DFT results

Formula  Symmetry  Functional  Distance between the nearest palladium and germanium atoms [angstrom]  Distance between the nearest titanium and germanium atoms [angstrom]
TiPdGe  Pnma  r²SCAN  2.46  2.65